Simulation summary

According to r²SCAN, HfIr<sub>5</sub>Al<sub>4</sub> in No. 123 (uniaxial strain ε = +0.75% along [001]) has a lattice constant a of 2.968 Å, a lattice constant c of 16.12 Å, a density of 14.59 g/cm³, a mean distance to the nearest neighbour of 2.611 Å, a shortest distance from Hf to its first shell of neighbours of 2.852 Å and a longest distance from Hf to its first shell of neighbours of 2.968 Å.
At the r²SCAN level, Co<sub>7</sub>Ni<sub>2</sub>Cu in No. 156 (uniaxial strain ε = -1.2% along [0001]) shows a lattice constant a of 2.479 Å, a lattice constant c of 20.05 Å, a density of 9.236 g/cm³, a mean distance to the nearest neighbour of 2.434 Å, a shortest distance from Ni to its first shell of neighbours of 2.453 Å and a longest distance from Ni to its first shell of neighbours of 2.479 Å.